Computed values

Task: estimate the transition-state theory on rev-vdW-DF2//r²SCAN+rVV10 result for the reaction [C4H9S]* + Zr(NMe2)4 → NMe2* + [C4H9S]Zr(NMe2)3 (Zr(NMe2)4 = tetrakis(dimethylamido)zirconium) at a full inhibitor layer of butanethiol (bound by BuSH → C4H9S* + ½ H2; 5.6 per nm²), less one molecule per cell, on bare TiN(100) slab (10 Pa gas pressure, 1.78 nm² cell) (remark: not checked against measurements; a higher saddle may lie on the way; from a constrained structure, not a true saddle; other bonds change too; the reference layer relaxed to a lower form; with estimated vibrations).
Answer: log10 of the rate constant of the reverse reaction in s⁻¹ at 250 °C 0.3

Q: What does transition-state theory on rev-vdW-DF2//r²SCAN+rVV10 give for the reaction HfCp(NMe2)3 → C11H22HfN3* + H* (by C-H scission; HfCp(NMe2)3 = (cyclopentadienyl)tris(dimethylamido)hafnium) at a full inhibitor layer of acetylacetone (enol) (bound by Hacac → C5H7O2* + ½ H2; 2.7 per nm²) on clean W(110) surface (10 Pa gas pressure, 1.48 nm² cell) (remark: not checked against measurements; a product has no bond to the surface, and might desorb; with estimated vibrations)?
A: The log10 of the rate constant of the reverse reaction in s⁻¹ at 250 °C is 1.2.

Q: What does transition-state theory on rev-vdW-DF2//r²SCAN+rVV10 give for the reaction C6H6N* + H2 → aniline + H* at a full inhibitor layer of aniline (bound by aniline → C6H6N* + ½ H2; 2.0 per nm²) on bare Co(0001) (1.47 nm² cell, gas at 10 Pa) (remark: r2SCAN+rVV10 missed its lab check on layers' densities and losses)?
A: The log10 of the rate constant of the reverse reaction in s⁻¹ at 250 °C is 3.7, the E<sub>a</sub>,des of the gaseous product at 250 °C (Arrhenius) is 1.30 eV, the 250 °C desorption rate constant of the gaseous product, as log10(k/s⁻¹) is 6.0 and the decadic logarithm of the reaction probability per incident molecule at 250 °C is -6.2.

Task: estimate the transition-state theory on r²SCAN+rVV10 result for the reaction MoCl5 → MoCl4* + Cl* at a full inhibitor layer of methanethiol (bound by MeSH → CH3S* + ½ H2; 7.8 per nm²), less one molecule per cell, on clean Mo(110) surface (10 Pa gas pressure, 1.54 nm² cell) (remark: not checked against measurements; each molecule is taken to wait as the bound ion; from a constrained structure, not a true saddle; the inhibitors move aside, over an unknown barrier; with estimated vibrations).
Answer: log10 of the rate constant of the reverse reaction in s⁻¹ at 400 °C 11.4

Q: What does transition-state theory on optB88-vdW//r²SCAN+rVV10 give for the reaction O-H* + Zr(NMe2)4 → O-Zr(NMe2)3* + HNMe2 (Zr(NMe2)4 = tetrakis(dimethylamido)zirconium) at a full inhibitor layer of acetic acid (bound by AcOH + OH* → C2H3O2* + H2O; 3.4 per nm²), less one molecule per cell, on OH-terminated amorphous SiO<sub>2</sub> (4.1 OH nm⁻²) (10 Pa gas pressure, 1.45 nm² cell) (remark: not checked against measurements; from a constrained structure, not a true saddle; one patch of a glass that a learned potential made; the slab has a lower form; with estimated vibrations)?
A: The log10 of the rate constant of the reverse reaction in s⁻¹ at 250 °C is -0.1 and the decadic logarithm of the reaction probability per incident molecule at 250 °C is 0.0.

Task: estimate the transition-state theory on rev-vdW-DF2//r²SCAN+rVV10 result for the reaction Mo(cht)(CO)3 → C10H7MoO3* + H* (by C-H scission; Mo(cht)(CO)3 = tricarbonyl(cycloheptatriene)molybdenum) on bare Ru(0001) (1.01 nm² cell, gas at 10 Pa) (remark: this method missed its lab check on sticking probabilities; other bonds change too).
Answer: log10 of the rate constant of the reverse reaction in s⁻¹ at 250 °C 5.9

Q: What does transition-state theory on ωB97M-V//r²SCAN+rVV10 give for the reaction N-H* + BCl3 → N-BCl2* + HCl on amorphous Si<sub>3</sub>N<sub>4</sub> surface with 4.3 NH<sub>2</sub> nm⁻² and 4.3 NH nm⁻² (10 Pa gas pressure, 1.16 nm² cell) (remark: r2SCAN+rVV10 missed its lab check on sticking probabilities; its edge-sharing tetrahedra may be unusually reactive; one patch of a glass that a learned potential made; the adsorbed by-product has given its proton to another atom; the slab has a lower form)?
A: The log10 of the rate constant of the reverse reaction in s⁻¹ at 250 °C is 10.4.

Q: What does transition-state theory on optB88-vdW//r²SCAN+rVV10 give for the reaction O-H* + Hf(NMe2)4 → O-Hf(NMe2)3* + HNMe2 (Hf(NMe2)4 = tetrakis(dimethylamido)hafnium) at a full inhibitor layer of aniline (bound by aniline + OH* → C6H6N* + H2O; 3.6 per nm²) on Co native oxide surface model: wurtzite CoO(0001), 5.7 OH/nm², all bridging (10 Pa gas pressure, 1.40 nm² cell) (remark: not checked against measurements; a product has no bond to the surface, and might desorb; a surface atom is drawn up, over an unknown barrier; this method nearly closes the oxide's gap; with estimated vibrations)?
A: The log10 of the rate constant of the reverse reaction in s⁻¹ at 250 °C is 2.7.

Task: estimate the transition-state theory on r²SCAN+rVV10 result for the reaction MoCl5 → MoCl4* + Cl* at a full inhibitor layer of 3-hexyne (bound by hexyne → C6H9* + ½ H2; 3.0 per nm²) on bare Pt(111) (1.67 nm² cell, gas at 10 Pa) (remark: not checked against measurements; a surface atom is drawn up, over an unknown barrier; an unconfirmed saddle; each molecule is taken to wait as the bound ion; with estimated vibrations).
Answer: log10 of the rate constant of the reverse reaction in s⁻¹ at 400 °C 9.9

Q: What does transition-state theory on HSE06-D3(BJ)//r²SCAN+rVV10 give for the reaction RuO4 → RuO4 (which only trades O with the surface, and is left with no bond to it) on native oxide of tungsten, modeled as amorphous WO<sub>3</sub> with 4.1 OH per nm² (10 Pa gas pressure, 1.46 nm² cell) (remark: r2SCAN+rVV10 missed its lab check on sticking probabilities; a product has no bond to the surface, and might desorb; one patch of a glass that a learned potential made; the saddle covers only part of the step; the saddle may be that of another motion)?
A: The log10 of the rate constant of the reverse reaction in s⁻¹ at 250 °C is -0.8.

Task: estimate the transition-state theory on optB88-vdW//r²SCAN+rVV10 result for the reaction O-H* + BuCHCH2 → O-(BuCHCH2·H)* (BuCHCH2 = 1-hexene) on amorphous HfO2 with 6.7 OH per nm² (1.19 nm² cell, gas at 10 Pa) (remark: r2SCAN+rVV10 missed its lab check on sticking probabilities; includes a surface proton's move; one patch of a glass that a learned potential made).
Answer: log10 of the rate constant of the reverse reaction in s⁻¹ at 250 °C 0.3

Q: What does transition-state theory on ωB97M-V//r²SCAN+rVV10 give for the reaction O-H* + MoO2Br2 → O-MoO2Br* + HBr on OH-terminated amorphous Ta<sub>2</sub>O<sub>5</sub> (4.7 OH nm⁻²) (10 Pa gas pressure, 1.27 nm² cell) (remark: r2SCAN+rVV10 missed its lab check on sticking probabilities; a lower path may exist; one patch of a glass that a learned potential made; the product isn't quite the equation's; the slab has a lower form; with estimated vibrations)?
A: The log10 of the rate constant of the reverse reaction in s⁻¹ at 250 °C is 9.6.

Q: What does transition-state theory on rev-vdW-DF2//r²SCAN+rVV10 give for the reaction HfCp(NMe2)3 → C11H22HfN3* + H* (by C-H scission; HfCp(NMe2)3 = (cyclopentadienyl)tris(dimethylamido)hafnium) at a full inhibitor layer of benzenethiol (bound by PhSH → C6H5S* + ½ H2; 5.4 per nm²), less one molecule per cell, on bare Cu(111) (1.48 nm² cell, gas at 10 Pa) (remark: not checked against measurements; a higher saddle may lie on the way; a product has no bond to the surface, and might desorb; a surface atom is drawn up, over an unknown barrier; an unconfirmed saddle; with estimated vibrations)?
A: The log10 of the rate constant of the reverse reaction in s⁻¹ at 250 °C is -1.0.

Task: estimate the transition-state theory on rev-vdW-DF2//r²SCAN+rVV10 result for the reaction O-H* + SiH3Me → O-SiH2Me* + H2 (SiH3Me = methylsilane) on OH-terminated amorphous Al<sub>2</sub>O<sub>3</sub> (7.2 OH nm⁻²) (10 Pa gas pressure, 1.11 nm² cell) (remark: this method missed its lab check on sticking probabilities; a higher saddle may lie on the way; one patch of a glass that a learned potential made; other bonds change too; the slab has a lower form).
Answer: log10 of the rate constant of the reverse reaction in s⁻¹ at 250 °C 0.0 and decadic logarithm of the reaction probability per incident molecule at 250 °C -8.5